Tl3GaSb4 (P-43m) by r2SCAN → E_f 0.02 eV atom⁻¹
MgAl2GeN4 (Pmn21) by r2SCAN → E_f -1.18 eV atom⁻¹
TiNi6Si (Fm-3m) by r2SCAN → E_f -0.40 eV atom⁻¹
In2Sn3Si2 (I4/mmm) by r2SCAN → E_f 0.27 eV atom⁻¹
Ti3NiCu2 (P-3m1) by PBEsol → E_f -0.14 eV atom⁻¹
WZn3As4 (P-1) by r2SCAN+rVV10 → E_f -0.08 eV atom⁻¹
Cd3TeO5 (Immm) by r2SCAN+rVV10 → E_f -0.99 eV atom⁻¹
Fe2PdSn (Cmcm) by r2SCAN → E_f -0.07 eV atom⁻¹